CrVB (No. 46) by DFT-LDA (remark: doubtful: the cell and its end members may not have kept one structure) => energy of mixing from Cr2B and V2B in the I4/mcm structure -11.12 meV/atom